Simulation summary

When MeSH adsorbed on Mo(110), with half a layer of O in threefold hollows (2×1) (adsorbed without dissociation, 0.89/nm²) is calculated with vdW-DF2 (remark: not checked against measurements; at best metastable, as a reacted form is lower in r2SCAN+rVV10), the adsorption energy (negative if bound) is -0.76 eV.